First-principles data

| Crystal | Space group | System | measured | Method | Remark | Result |
|---|---|---|---|---|---|---|
| tetragonal K2PbF2Cl2 | I4/mmm, #139 | - | - | HSE06+BSE | - | binding energy of the lowest direct exciton 0.778 eV; energy of the lowest bright exciton 3.724 eV; refractive index at 589 nm with excitons 1.892 |
| rhombohedral Ba2LaNbO6 | R-3, #148 | (0001) biaxial strain, ε = +1.6% | - | HSE06+BSE | doubtful | binding energy of the lowest direct exciton 0.737 eV; energy of the lowest bright exciton 4.150 eV; refractive index at 589 nm with excitons 2.245 |
| Li5HF4 | R-3m | +2% biaxial strain in the (0001) plane | - | HSE06+BSE | - | binding energy of the lowest direct exciton 1.820 eV; energy of the lowest bright exciton 5.145 eV; refractive index at 589 nm with excitons 1.596 |
| orthorhombic InNbO4 | Pnc2, #30 | - | - | HSE06+BSE | - | binding energy of the lowest direct exciton 0.734 eV; energy of the lowest bright exciton 4.411 eV; refractive index at 589 nm with excitons 2.234 |
| cubic double perovskite Sr2AlTaO6 | - | - | - | G0W0+BSE | - | binding energy of the lowest direct exciton 0.954 eV; refractive index at 589 nm with excitons 2.027 |
| trigonal Rb2TeO3 | P321, #150 | keeping the Cs2TeO3 lattice | - | HSE06+BSE | - | binding energy of the lowest direct exciton 1.972 eV; energy of the lowest bright exciton 3.190 eV; refractive index at 589 nm with excitons 1.788 |
| La3LuO6 | P3m1 | +1.2% uniaxial strain along [0001] | - | HSE06+BSE | doubtful | binding energy of the lowest direct exciton 0.573 eV; refractive index at 589 nm with excitons 2.168 |
| tetragonal K2NbO3F | I4mm, #107 | - | - | HSE06+BSE | - | binding energy of the lowest direct exciton 0.826 eV; energy of the lowest bright exciton 3.155 eV; refractive index at 589 nm with excitons 2.032 |
| LaYO4 | P1 | - | - | HSE06+BSE | doubtful | binding energy of the lowest direct exciton 1.532 eV; energy of the lowest bright exciton 3.589 eV; refractive index at 589 nm with excitons 2.002 |
| InCdF3 | Pm-3m | - | - | G0W0+BSE | - | binding energy of the lowest direct exciton 0.612 eV; energy of the lowest bright exciton 5.056 eV; refractive index at 589 nm with excitons 1.861 |
| BaCdS2O8 | R-3 | - | - | HSE06+BSE | - | binding energy of the lowest direct exciton 0.915 eV; refractive index at 589 nm with excitons 1.759 |
| NaS | P-1 | on the lattice of NaSe | - | G0W0+BSE | - | binding energy of the lowest direct exciton 1.391 eV; energy of the lowest bright exciton 2.806 eV; refractive index at 589 nm with excitons 1.905 |
| tetragonal SrCl2 | P42/mnm, #136 | - | SrCl2 (Fm-3m): refractive index 1.65 (at 589 nm) | HSE06+BSE | - | binding energy of the lowest direct exciton 1.157 eV; energy of the lowest bright exciton 5.695 eV; refractive index at 589 nm with excitons 1.736 |
| hexagonal RbScS2 | P63/mmc, #194 | keeping the CsScS2 lattice | - | HSE06+BSE | - | binding energy of the lowest direct exciton 0.488 eV; energy of the lowest bright exciton 2.975 eV; refractive index at 589 nm with excitons 2.595 |
| rhombohedral AcKSe2 | R-3m, #166 | - | - | HSE06+BSE | - | binding energy of the lowest direct exciton 0.482 eV; energy of the lowest bright exciton 3.087 eV; refractive index at 589 nm with excitons 2.503 |
| BaTaNbO6 | Cm | +1.5% uniaxial strain along [001], other dimensions held | - | HSE06+BSE | - | binding energy of the lowest direct exciton 1.169 eV; energy of the lowest bright exciton 4.404 eV; refractive index at 589 nm with excitons 2.067 |
| orthorhombic SiH3Br | Cmc21, #36 | - | - | evGW+BSE | - | binding energy of the lowest direct exciton 1.668 eV; energy of the lowest bright exciton 7.240 eV; refractive index at 589 nm with excitons 1.616 |
| orthorhombic RbCa2Cl5 | Immm, #71 | - | - | HSE06+BSE | - | binding energy of the lowest direct exciton 0.835 eV; energy of the lowest bright exciton 5.510 eV; refractive index at 589 nm with excitons 1.814 |
| orthorhombic GeGa2O4 | Ama2, #40 | (010) biaxial strain, ε = +1% | - | HSE06+BSE | - | binding energy of the lowest direct exciton 0.672 eV; energy of the lowest bright exciton 4.029 eV; refractive index at 589 nm with excitons 2.093 |
| rhombohedral GaSCl | R3m, #160 | - | - | HSE06+BSE | - | binding energy of the lowest direct exciton 0.372 eV; energy of the lowest bright exciton 3.595 eV; refractive index at 589 nm with excitons 2.259 |
| monoclinic Tl2HfCl2Br4 | C2/m, #12 | - | - | HSE06+BSE | - | binding energy of the lowest direct exciton 0.957 eV; energy of the lowest bright exciton 3.401 eV; refractive index at 589 nm with excitons 2.269 |
| monoclinic CaWO4 | P2/c, #13 | (100) biaxial strain, ε = -0.8% | unstrained CaWO4 (I41/a): refractive index 1.92 (at 430 nm) | HSE06+BSE | - | binding energy of the lowest direct exciton 1.391 eV; energy of the lowest bright exciton 4.304 eV; refractive index at 589 nm with excitons 2.125 |
| monoclinic Mg3Nb2O8 | C2/m, #12 | uniaxially strained by -1.5% along [001] | - | HSE06+BSE | - | binding energy of the lowest direct exciton 1.706 eV; energy of the lowest bright exciton 4.810 eV; refractive index at 589 nm with excitons 1.961 |
| cubic Mg4InNbO8 | F-43m, #216 | - | - | HSE06+BSE | - | binding energy of the lowest direct exciton 0.642 eV; refractive index at 589 nm with excitons 1.977 |